DFT results

Q: What does hybrid DFT (HSE06) give for substitutional Ti on the W site with an adjacent H adatom in freestanding single-layer 2H-WS2?
A: The equilibrium charge state at midgap is -1 e, the highest stable charge state is 0.00 e and the lower end of the range of stable charges is -1 e.

Q: What does rev-vdW-DF2 give for vanadium on Mo's site in free-standing monolayer MoS2 (2H) under 2% biaxial tension?
A: The equilibrium charge state at midgap is -1 e.

Q: What does hybrid DFT (HSE06) give for Pt adatom on free-standing monolayer 2H-MoSe2?
A: The equilibrium charge state at midgap is 0.00 e and the single stable charge state is 0.00 e.

Q: What does dielectric-dependent range-separated hybrid r²SCAN give for Ag adatom on free-standing monolayer 2H-WSe2?
A: The equilibrium charge state at midgap is 0.00 e, the highest stable charge state is 1 e and the lower end of the range of stable charges is -1 e.

Task: estimate the dielectric-dependent range-separated hybrid r²SCAN result for an adatom of Ru on free-standing monolayer 2H-MoTe2.
Answer: equilibrium charge state at midgap 0.00 e, highest stable charge state 1 e and lower end of the range of stable charges -1 e